DFT results

(100) tetragonal Zn3Ir4Si surface [I4/mmm, tetragonal] | r2SCAN | surface energy: 2.00 J/m²
(010) orthorhombic GaGd surface [Cmcm, orthorhombic] | r2SCAN | surface energy: 0.83 J/m²
(100) orthorhombic RhTiSi surface [Pnma, orthorhombic] | r2SCAN | surface energy: 2.45 J/m²
(110) cubic ZrCu4Te4 surface [P-43m, cubic] | r2SCAN+rVV10 | surface energy: 0.60 J/m²
DyCo2Ge2 [I4/mmm], (103) surface | r2SCAN | surface energy: 1.31 J/m²
(111) orthorhombic Sc2SrS4 surface [Pnma, orthorhombic] | r2SCAN | surface energy: 0.83 J/m²
Heusler Co2ZrSn [Fm-3m], (331) surface | r2SCAN | surface energy: 2.16 J/m²
SnH4 [C2/c], (110) surface | r2SCAN+rVV10 | surface energy: 0.08 J/m²
(100) orthorhombic BeHg2Te3 surface [Cmc2_1, orthorhombic] | r2SCAN | surface energy: 0.13 J/m²
(010) orthorhombic ordered Ga1.875Al0.125MoO6 surface [Fmm2, orthorhombic] | r2SCAN | surface energy: 0.75 J/m²
(20-1) monoclinic Au5Cu7 surface [C2/m, monoclinic] | r2SCAN | surface energy: 1.22 J/m²
La6PtAg5 [Cmmm], (132) surface | r2SCAN | surface energy: 0.84 J/m²
(11-20) rhombohedral CoBa4O6 surface [R-3c, rhombohedral], spin polarization neglected | r2SCAN+rVV10 | surface energy: 0.88 J/m²
(100) B2 CdO surface | r2SCAN (remark: perhaps lowered by a distortion) | surface energy: 0.78 J/m²; vs experiment: CdO (Fm-3m): mean surface energy = 0.5 J/m² (rough surface enthalpy from heat of dissolution of powder, heat of solution calorimetry)
Sr5Sn2Bi [I4/mcm], (102) surface | r2SCAN+rVV10 | surface energy: 0.71 J/m²
(010) monoclinic MgBa3Si2O8 surface [C2/c, monoclinic] | r2SCAN | surface energy: 0.92 J/m²
(001) tetragonal Sc2SiSe surface [I4_1/amd, tetragonal] | r2SCAN+rVV10 | surface energy: 0.93 J/m²
(20-21) hexagonal Hf3GaN2 surface [P6_3/mmc, hexagonal] | r2SCAN+rVV10 | surface energy: 2.15 J/m²
(320) orthorhombic BeCdSe2 surface [Pna2_1, orthorhombic] | r2SCAN+rVV10 | surface energy: 0.51 J/m²
Ba2Rh2Pb [Immm], (011) surface | r2SCAN (remark: perhaps lowered by a distortion) | surface energy: 0.51 J/m²
(001) orthorhombic Zn2Au10Sr surface [Fmmm, orthorhombic] | r2SCAN | surface energy: 0.91 J/m²
sinhalite (AlMgBO4), (121) surface | r2SCAN | surface energy: 1.63 J/m²
(101) tetragonal ordered ZnSe0.2S0.8 surface [I-4m2, tetragonal] | r2SCAN+rVV10 | surface energy: 0.76 J/m²
Sc2V3O8 [C2/m], (110) surface | r2SCAN | surface energy: 1.28 J/m²